LDA gives rhombohedral Sb<sub>4</sub>Te<sub>3</sub> (R-3m) (at 1.5 GPa) a mean density of states in a window of roughly ±0.2 eV centred on E<sub>F</sub> of 0.095 states/eV per atom.

PBEsol+D3(BJ) predicts that orthorhombic Be<sub>3</sub>CdSeTe<sub>3</sub> (Amm2) has a cell volume per atom of 22.6 A^3/atom.

PBEsol gives CsKAgSb (P21/m) (-3.6% biaxial strain in the (001) plane, other dimensions held) a min. optical phonon freq. at Γ (imag. as negative) of 48.67 cm^-1.

PBEsol predicts that tetragonal La-Ag-Au-Al compound La<sub>8</sub>AgAuAl<sub>2</sub> (I4/mmm) has a θ<sub>D</sub> from elastic constants of 173.8 K.